Simulation summary

According to rev-vdW-DF2, an isolated sheet of monoclinic HfZr2NbS8 (#12) (1 layer thick) has a density of states within about 0.2 eV of the Fermi level of 0.334 states/eV per atom.

According to GGA-PBEsol, a Zn-on-In substitution in orthorhombic InAl3PAs3 (#25) (1/4 substitution) (remark: doubtful) has a net spin moment of the cell of 0.428 μB and a largest spin moment on one atom of 0.055 μB.

According to SevenNet-l3i5 (machine-learned potential), an O-on-C substitution (site 1 of 3) in tetragonal TiHfCN (#99) (1/12 substitution) has a substitution energy of -3.82 eV.

According to mBEEF, orthorhombic Sc5HfZn6 (#65) has a density of states within about 0.4 eV of the Fermi level of 0.769 states/eV per atom.